{"compound": "Sn2ZnO3", "space_group": "Pmn21", "system": "sheet, 1 layer", "method": "rVV10", "average electron effective mass [m0]": 0.53}
{"compound": "trigonal HNi2", "space_group": "P-3m1, trigonal", "system": "(10-11) surface, 9.6 Å thick film", "method": "HSE06 hybrid DFT", "density of states within about 0.2 eV of the Fermi energy [states/eV per atom]": 0.152, "spin polarisation of the electronic states near the Fermi level [%]": -12.90, "largest local magnetic moment (spin contribution) [μB]": 0.989}